First-principles data

According to RPBE + harmonic transition-state theory on rescaled r2SCAN geometries and vibrations, P migration by the interstitial mechanism in Rh (space group Fm-3m) (remark: not checked against measurements; the small cell strains the saddle, raising its energy; most of the impurity would be trapped at vacancies, so a measured diffusivity would be lower) has a log10 diffusivity (m²/s, T = 100 °C) of -33.2, a log10 diffusivity (m²/s, T = 400 °C) of -21.1, a log10 diffusivity (m²/s, T = 800 °C) of -15.5, an Arrhenius activation energy Ea of diffusion at 400 °C of 2.00 eV and a log₁₀[D₀/(m² s⁻¹)] at 400 °C of -6.1.